Calculated properties

| formula | method | interface energy E_int [J m⁻²] |
|---|---|---|
| Hf3Si2/BP(001) interface | DFT (r2SCAN) | 0.771 |
| HfC/AlSb(110) interface | DFT (r2SCAN) | 0.978 |
| Al on ZnS(001) | DFT (r2SCAN) | 0.225 |
| α-FeSi2/Si(100) interface | DFT (r2SCAN) | 1.25 |
| Ti5Si3 on BeTe(110) | DFT (r2SCAN) | 1.28 |
| TiC/GaP(110) interface | DFT (r2SCAN) | 0.437 |
| Zr/InGaP2(001) interface | DFT (r2SCAN) | -2.19 |
| NiSi/Si(111) interface | DFT (r2SCAN) | 1.21 |
| Pt2Ge/ZnS(001) interface | DFT (r2SCAN) | 1.11 |
| TiSi on Si(001) | DFT (r2SCAN) | 1.55 |
| Tl/BP(110) interface | DFT (r2SCAN) | 1.66 |
| ZrSi2/CdSe(10-10) interface | DFT (r2SCAN) | -0.345 |
| Mo/InGaAs2(110) interface | DFT (r2SCAN) | 1.28 |
| Sb/InGaP2(110) interface | DFT (r2SCAN) | 0.591 |
| Mo2C on BeTe(001) | DFT (r2SCAN) | 1.91 |
| Be/BeTe(110) interface | DFT (r2SCAN) | 2.00 |
| CoSi2/BeTe(001) interface | DFT (r2SCAN) | 1.61 |
| Tb/AlGaAs2(001) interface | DFT (r2SCAN) | -2.83 |
| Re on In2AsP(001) | DFT (r2SCAN) | 1.28 |
| Er3Si5/Si(111) interface | DFT (r2SCAN) | 0.359 |
| Li/Ge(111) interface | DFT (r2SCAN) | -1.50 |
| ScSi/Ga2AsSb(001) interface | DFT (r2SCAN) | -0.728 |
| Rh2Ge/Ge(100) interface | DFT (r2SCAN) | 0.471 |
| Ta/CdZnTe2(001) interface | DFT (r2SCAN) | 0.882 |
| TaSi2/ZnS(001) interface | DFT (r2SCAN) | 1.41 |
| Hf/InGaAs2(001) interface | DFT (r2SCAN) | -0.767 |
| PtSi/SiGe(110) interface | DFT (r2SCAN) | 0.861 |
| NiSi/BeTe(001) interface | DFT (r2SCAN) | 1.63 |
| Rh/CdSe(0001) interface | DFT (r2SCAN) | 1.03 |
| In/Si(100) interface | DFT (r2SCAN) | 0.665 |
| RhGe on CdSe(000-1) | DFT (r2SCAN) | 1.27 |
| CoSi/BeTe(110) interface | DFT (r2SCAN) | 2.02 |